Ti3Co2Au [P4/mmm] was studied in r2SCAN (remark: metallic, and in good metals electrons carry most of the heat), where its Pugh's ratio B/G equals 2.49, its longitudinal sound velocity v_L equals 5.22 km s⁻¹, its S-wave velocity V_S equals 2.67 km s⁻¹, its Debye sound velocity v_D equals 2.99 km s⁻¹, its Debye temp. equals 365 K and its lower limit of lattice thermal conductivity equals 0.99 W m⁻¹ K⁻¹.